First-principles data

r²SCAN ΔSCF on HSE06 geometries run on SiO2 on the polar faces of 4H-SiC (model 4), C atom (bonded to 1 H at 1.09 Å and 3 C at 1.63 to 1.65 Å; bonded to the added H; 0.9 Å into the 4H-SiC from the interface at the Si face (0001) of 4H-SiC) at a regular C-C bond with added 2 H (charge +2; 0.1 Å into the 4H-SiC from the interface at the Si face (0001) of 4H-SiC) in a stack (remark: atoms' shifts narrowly missed their lab check; one small model of the interface; a bond of the stack has broken; the named bond stays whole, and another breaks) finished: core-level C 1s binding-energy shift (relative to the same atom without the defect) = 0.94 eV
r2SCAN run on diffusion of the pair of substitutional S and a vacancy on Al sites along the Σ5 (310)[001] symmetric tilt grain boundary in CsCl-type RhAl (remark: not checked against measurements) finished: migration barrier (along [001]) = 1.65 eV, migration barrier (along [1-30]) = 4.42 eV, migration barrier in the easiest direction minus the bulk's = -0.46 eV, migration barrier in the easiest direction minus the bulk's, plus the segregation energy = -3.06 eV
HSE06 on r²SCAN geometries run on SiC (P6₃mc), S on C's site at the Si core of the Frank partial of vacancy type, 4H polytype, b = 1/4[0001], line direction ⟨11-20⟩, fault plane (0001), lowest-energy core found, one defect every 12.3 Å along the line (remark: not checked against measurements) finished: most stable charge state (at the core, Fermi level at mid-gap) = 2 e, most stable charge state (in the bulk, Fermi level at mid-gap) = 2 e, transition level above the bulk valence band (+2/0, at the core) = 1.77 eV, transition level above the bulk valence band (+2/+1, in the bulk) = 2.59 eV, transition level above the bulk valence band (+1/0, in the bulk) = 2.79 eV
r²SCAN+rVV10//rev-vdW-DF2 run on reaction Ru(dmbd)(CO)3* → Ru(CO)3* + dmbd* on Ru(10-15) precovered with 5.9 O per nm², 1.69 nm² cell, dmbd: 2,3-dimethylbutadiene (remark: the same calculation in rev-vdW-DF2 missed its lab check on clean surfaces' barriers; the layer rearranges into a higher form than its reference, and a lower one may exist; the search may have missed a lower arrangement of the layer; a lower path, on which other bonds change too, may exist; the clean surface was searched harder than the layer; DFT didn't follow the whole path; it binds differently on the clean surface) finished: energy of the transition state less that on the clean surface, both relative to the gas = 2.54 eV
r²SCAN on r²SCAN+rVV10 geometries run on OH-terminated bixbyite Y₂O₃(111) with a bridging OH density of 3.1 nm⁻², S atom (in C2H5S; bonded to C, and to 2 Y of the surface) of reacted EtSH (split into C2H5S (on Y) and H (on O)), coverage 0.52 × 10¹⁴ cm⁻² (remark: other products may be lower) finished: Bader charge of S (ground state) = -0.74 e, Bader charge of S (with the core hole, counting its charge) = -0.38 e, adsorbate's gain of Bader electrons with the core hole (which overstates the charge transfer) = 0.23
LAK ΔSCF on r²SCAN geometries run on a-InGaO (In:Ga = 1:1), Ga atom (neighbours O at 1.79, 1.87, 1.87 and 2.00 Å; nearest metal In at 3.01 Å; 2.3 Å from the defect) at an O vacancy (charge +2; the missing O was bonded to 1 In and 3 Ga; nearest metals Ga at 2.2 Å, Ga at 2.3 Å, Ga at 2.3 Å, In at 2.7 Å and Ga at 3.0 Å) (remark: not checked against measurements; a learned potential made the glass; without the cell's charged background, about 0.2 eV higher per unit of positive charge) finished: core-level Ga 2p binding-energy shift (relative to its element's mean in the defect-free film) = 0.46 eV
r²SCAN on r²SCAN+rVV10 geometries run on OH-terminated amorphous InGaZnO₄ (6.9 OH nm⁻²), Mo atom (in a molecule with no bond to the surface; bonded to 6 C) of intact adsorbed Mo(CO)6, coverage 0.86 × 10¹⁴ cm⁻² (remark: one small patch, and a learned potential made the glass; the surface is metastable, as it has a lower form) finished: Bader charge of Mo (ground state) = 1.40 e, Bader charge of Mo (with the core hole, counting its charge) = 1.12 e, adsorbate's gain of Bader electrons with the core hole (which overstates the charge transfer) = 0.05
harmonic transition-state theory on r²SCAN+rVV10//rev-vdW-DF2 run on reaction Ni(iPr-amd)2* → Ni(iPr-amd)* + iPr-amd* on Ni/Si-terminated NiSi(010) (axes b < a < c), iPr-amd: N,N'-diisopropylacetamidinate (remark: the same calculation in rev-vdW-DF2 missed its lab check on barriers) finished: log10 of the backward rate constant in s⁻¹ (300 °C, per site at unit coverages) = -17.3, log10 of the reaction probability per collision from the gas (300 °C) = 0.0